First-principles data

Q: What does HSE give for antimony at the tin position (Sb_{Sn}) (site 1 of 4) in Au3CuSn4 (P-3m1) (1 in 24)?
A: The density of states within about 0.4 eV of the Fermi level is 0.312 states/eV per atom.

Task: estimate the rVV10 result for a neutral Hf vacancy (site 3 of 3) in Hf3VS8 (P2/m) (24-atom cell).
Answer: density of states within about 0.4 eV of the Fermi level 0.364 states/eV per atom, spin polarisation near the Fermi level -22.51 %, net spin moment of the cell 1.655 μB and largest spin moment on one atom 0.374 μB

Q: What does GGA-PBEsol give for a neutral copper-on-platinum antisite (Cu_{Pt}) in PtNiCuAl3 (P3m1) (36-atom cell)?
A: The density of states within about 0.4 eV of the Fermi level is 0.267 states/eV per atom.

Task: estimate the HSE result for a neutral vacancy on the vanadium sublattice (v_{V}) in V2CrMn (Fm-3m) (32-atom cell).
Answer: density of states within about 0.4 eV of the Fermi level 0.518 states/eV per atom

Q: What does LDA give for YMnRuC2 (I-4m2)?
A: The density of states within about 0.4 eV of the Fermi level is 0.658 states/eV per atom and the largest spin moment on one atom is 0.001 μB.

Q: What does r²SCAN give for tantalum at the zirconium position (Ta_{Zr}) in ZrZn3 (Pm-3m) (1 in 8)?
A: The density of states within about 0.4 eV of the Fermi level is 0.574 states/eV per atom.

Task: estimate the GGA-PBEsol result for antimony at the tin position (Sb_{Sn}) in TiNbZnSn (Pmmm) (1 in 8).
Answer: density of states within about 0.4 eV of the Fermi level 0.526 states/eV per atom

Q: What does HSE give for a neutral vacancy on the titanium sublattice (v_{Ti}) in TiV2Ru (F-43m) (32-atom cell)?
A: The density of states within about 0.4 eV of the Fermi level is 0.895 states/eV per atom.